Formula, Symmetry, System, Functional, Remark, Result
NbSe2, -, "atomically thin sheet, both in-plane lattice constants changed by +0.75%", MACE-MPA-0 (machine-learned potential), -, E_strained − E_unstrained 1.116 meV per atom; mean in-plane 2D stress (positive = tensile) 0.668 N/m
LiCl, P63mc, -, DFT (PBE), -, energy relative to the rock-salt phase -24.30 meV per atom
BaSrFeBiO6, F-43m, at 8 GPa, revTPSS, not the ground state; doubtful, average DOS within approximately ±0.2 eV of the Fermi level 0.217 states/eV per atom; spin polarisation near the Fermi level -79.48 %
GdErV2O8, I-4m2, -, hybrid DFT (HSE06), -, net spin moment 0.83 μ_B/atom